| Formula | Case | Method | Remark | Core-level Co 2p3/2 binding-energy shift (relative to the substrate's own line) [eV] | Initial-state part of the Co 2p3/2 shift (relative to the substrate's own line) [eV] | Final-state (screening) part of the Co 2p3/2 shift (relative to the substrate's own line) [eV] |
|---|---|---|---|---|---|---|
| bare Co(0001) | surface Co atom (bonded to H and 9 Co; level with the adsorbate-free surface's top heavy atom; one of 2 alike) beside reacted SiH3Cl (split into ClH2Si (on Co) and H (on Co)), coverage 1.19 per nm² | r2SCAN ΔSCF on r2SCAN+rVV10 geometries | its lab check passed, but had no case like this; other products may be lower; about the mean of a spin-split line | -0.03 | -0.05 | 0.02 |